DFT results

With hybrid DFT (HSE06), we obtain for LiLaCdSb2 (space group Cmc21, orthorhombic) a calculated Eg (direct) of 0.08 eV.

Calculations on NbOF3 (space group Fmmm, orthorhombic) with hybrid DFT (HSE06) yield a calculated Eg (direct) of 4.75 eV.

Calculations on Li2TiP2 (space group I-42d) with r2SCAN+rVV10 yield a calculated Eg (direct) of 1.45 eV.

Calculations on RbTlTe2O6 (space group R3m) with hybrid DFT (HSE06) yield a calculated Eg (direct) of 0.80 eV.

Calculations on CaPbS2 (space group I41/amd) with hybrid DFT (HSE06) yield a calculated Eg (direct) of 2.00 eV.

Calculations on Li2TiO3 (space group Imm2, orthorhombic) with hybrid DFT (HSE06) yield a calculated Eg (direct) of 4.48 eV, a density ρ of 3.54 g/cc and a decomposition energy ΔEd (compound minus competing phases) of 20 meV per atom. Experiment gives Li2TiO3 (C2/c) a density of 3.46 g/cm³.

Calculations on TaNb3O10 (space group P1) with hybrid DFT (HSE06) yield a calculated Eg (direct) of 4.33 eV.

Calculations on CaBe2BN3 (space group Amm2) with hybrid DFT (HSE06) yield a calculated Eg (direct) of 3.19 eV.

Calculations on HfOBr2 (space group Immm, orthorhombic) with hybrid DFT (HSE06) yield a calculated Eg (direct) of 3.55 eV.

Calculations on chalcopyrite NaPN2 with hybrid DFT (HSE06) yield a calculated Eg (direct) of 6.32 eV.

With HSE06+D3, we obtain for beta-HfNI a calculated Eg (direct) of 3.05 eV, a density ρ of 8.97 g/cc and a decomposition energy ΔEd (compound minus competing phases) of -102 meV per atom.

Calculations on LaCd2SbO6 (space group R3, rhombohedral) with DFT (r2SCAN) yield a calculated Eg (direct) of 2.50 eV.

With hybrid DFT (HSE06), we obtain for Si10N13 (space group P-6, hexagonal) a calculated Eg (direct) of 5.37 eV.

Calculations on α-BaCr2O7 with DFT (r2SCAN) yield a calculated Eg (direct) of 2.94 eV.

Calculations on K2Na2Ag2Se3 (space group I4mm, tetragonal) with hybrid DFT (HSE06) yield a calculated Eg (direct) of 1.63 eV, a density ρ of 4.04 g/cc and a decomposition energy ΔEd (compound minus competing phases) of 50 meV per atom.

Calculations on Na2SrHgSb2 (space group Pmc21, orthorhombic) with hybrid DFT (HSE06) yield a calculated Eg (direct) of 0.27 eV.

Calculations on BaAl2F8 (space group I4/mmm, tetragonal) with hybrid DFT (HSE06) yield a calculated Eg (direct) of 9.37 eV.

Calculations on PbSiF6 (space group R-3m) with DFT (r2SCAN) yield a calculated Eg (direct) of 6.95 eV.

With hybrid DFT (HSE06), we obtain for Tc4O11F6 (space group P-1, triclinic) a calculated Eg (direct) of 3.08 eV.

With hybrid DFT (HSE06), we obtain for CsScH4 (space group P4/mmm) a calculated Eg (direct) of 2.73 eV.

Calculations on SmMnO3 (space group Pnma, orthorhombic) with hybrid DFT (HSE06) (remark: 4f levels left out) yield a calculated Eg (direct) of 2.88 eV.

With hybrid DFT (HSE06), we obtain for NH4ClO3 (space group R3m) a calculated Eg (direct) of 7.05 eV.

With hybrid DFT (HSE06), we obtain for Li3AuS2 (space group Ibam) a calculated Eg (direct) of 2.74 eV.

With hybrid DFT (HSE06), we obtain for Pb2SeBr2 (space group Pnma, orthorhombic) a calculated Eg (direct) of 2.29 eV.